Calculated properties

When TiRhIr2 (#123) is calculated with DFT (r2SCAN), the color coordinate L* is 84, the redness (a*) is -1, the color parameter b* is -3 and the chroma (C*ab) is 3.